Computed values

Compound	Space group	Method	Remark	Ag2ZnGeSe4–Cu2ZnGeSe4 mixing energy (I-42m endmembers as reference) [meV atom⁻¹]
CuAgZnGeSe4	C2	LDA	doubtful: it includes the strain energy of another functional's geometry	2.924